Calculated properties

HSE06 run on Sn₄Pb₃GeSe₂Te₆ (space group Pm) (remark: doubtful: it includes the strain energy of another functional's geometry) finished: energy of mixing from Sn2Ge2SeTe3 and Sn2Pb2SeTe3 in the R3m structure = 1.824 meV/atom